Task: estimate the r2SCAN result for S at a vacancy trap on the Al sublattice of RhAl (space group Pm-3m) (S next to 8 Rh and 5 Al) (remark: not checked against measurements; the small cell strains the interstitial, raising its energy).
Answer: binding energy of interstitial S to the vacancy (positive if they attract, without zero-point energy) 3.46 eV and binding energy of interstitial S to the vacancy (positive if they attract, with zero-point energy) 3.50 eV

Q: What does RPBE on rescaled r2SCAN geometries give for S trapped at a vacancy of C in TiC (space group Fm-3m) (S next to 6 Ti) (remark: not checked against measurements; the lowest interstitial has a host atom off its site, which may take a high barrier to reach; in the undisturbed crystal it would dissolve less, bind to vacancies much more strongly and perhaps move faster)?
A: The binding energy of interstitial S to the vacancy (positive if they attract, without zero-point energy) is 3.56 eV and the binding energy of interstitial S to the vacancy (positive if they attract, with zero-point energy from r2SCAN) is 3.56 eV.